GaMe3 adsorbed on bare Ru(10-10), coverage 1.09 per nm², intact; r²SCAN+rVV10 (remark: at best metastable, as a reacted form is lower in r2SCAN+rVV10); shortest interfacial C-Ru bond, adsorbate C to substrate Ru: 2.58 Å; largest change in C-H bond length on adsorption: 0.025 Å; largest change in Ga-C bond length on adsorption: -0.014 Å